Formula; Space group; Functional; Result
BaSiP2; I-42d; r2SCAN+rVV10 shifted to the HSE06 gap; "computed optical absorption onset relative to Eg 0.95 eV; energy at which direct absorption first reaches 10 per micrometre 2.98 eV; α_dir(589 nm) 0.39 per μm; ideal solar cell efficiency for a 0.5 μm thick absorber with direct absorption only 11.4 %"
LiIn2PaS6; R3; r2SCAN; valence-band separation Ev1 − Ev2 0.01 eV
NiPd2As2; Ibam; HSE06; computed bandgap energy 0.00 eV
BaTiSe3; Cmc21; r2SCAN+rVV10; "400–700 nm absorption cross section per volume of a sphere in water in the small-particle limit 12 μm²/μm³; 700–1350 nm absorption cross section per volume of a sphere in water in the small-particle limit 3.5 μm²/μm³"
Ca2Rh4IrB4; Fmmm; r2SCAN; "elastic constant C11 353 GPa; elastic constant C12 99.9 GPa; elastic constant C13 96.0 GPa; elastic constant C22 278 GPa; elastic constant C23 136 GPa; elastic constant C33 371 GPa"
Fr2NaRh3F12; R-3m; HSE06; computed bandgap energy 3.33 eV
C8H10Ag2N6O4S; C2/c; r2SCAN+rVV10; "me* at 7° from [101] 2.8 m₀; electron effective mass along the b axis 8.9 m₀; me* at 19° from [10−1] 26 m₀"
Cs2KGdF6; I4/m; r2SCAN; "m* of holes parallel to the (001) plane 22 m₀; hole eff. mass (c direction) 25 m₀"